compound & space group & theory & calculated E_gap [eV] \\
\hline
rhombohedral thallium bismuth ditelluride (TlBiTe2) & R-3m & DFT-HSE06 & 0.79 \\